## Hf4Li2O9 (C2/m)
hybrid DFT (HSE06) results
theoretical lowest direct bandgap: 4.52 eV
mass density: 9.06 g/cm^3
signed distance to the hull of all other phases (positive above): 147 meV atom⁻¹

## rubidium pentafluoroaluminate (Rb2AlF5) (P4/mmm)
DD-r2SCANH with spin-orbit coupling results
theoretical E_gap: 12.53 eV